First-principles data

clean Ru(0001), surface Ru atom (bonded to 9 Ru, and to O and C of the adsorbate; level with the adsorbate-free surface's top heavy atom; one of 3 alike) beside intact adsorbed tricarbonyl(2,3-dimethylbutadiene)ruthenium, at a coverage of 0.99/nm² / r2SCAN ΔSCF on r2SCAN+rVV10 geometries (remark: its lab check passed, but had no case like this; at best metastable, as a reacted form is lower) / E_B(Ru 3d5/2) (E_F = 0, calibrated to one experimental line): 279.94 eV / ΔBE(Ru 3d5/2) vs. the substrate peak: -0.05 eV / Ru 3d5/2 core-level shift excluding final-state screening, relative to the same line of the substrate: -0.06 eV / final-state term of ΔE_B(Ru 3d5/2) relative to the substrate peak: 0.01 eV